Simulation summary

We ran PBE on LiNbSe3 (R3c, rhombohedral) and found that its formation energy from the elements is -0.76 eV atom⁻¹. We ran PBE on TiC (P63mc) (remark: doubtful: the gap is so narrow that the bands may be crossed or inverted) and found that its computed band-gap energy is 0.08 eV.